Simulation summary

GGA-PBEsol run on In₂Ga₃AlP₆ (P3m1) finished: shear sound speed (polycrystalline) = 3.221 km/s, Debye temperature (elastic) = 381.4 K